Calculated properties

DFT-r2SCAN predicts that ordered W₀.₅Mo₀.₅O₂ in Cmmm, #65 (+0.75% uniaxial strain along [010]) has a DOS at EF of 0.276 states/eV per atom, a ΔE vs. the undeformed cell of 1.212 meV/atom and a longitudinal stress in uniaxial tension (+) or compression (−) of 4.845 GPa.
DFT-PBEsol predicts that hcp Rh (at 4.5 GPa) has a minimum optical phonon frequency ω_min at the Γ point (imaginary modes negative) of 163.4 cm⁻¹.
DFT-r2SCAN gives SrZrPt₄ in F-43m, #216 (+1.5% biaxial strain in the (110) plane) a DOS near EF (about ±0.2 eV) of 0.428 states/eV per atom.
GW (G₀W₀@PBE) predicts that WZ GaAs has a calculated direct band gap of 1.272 eV. Experimentally, GaAs (zincblende, F-43m) has a band gap of 1.43 eV.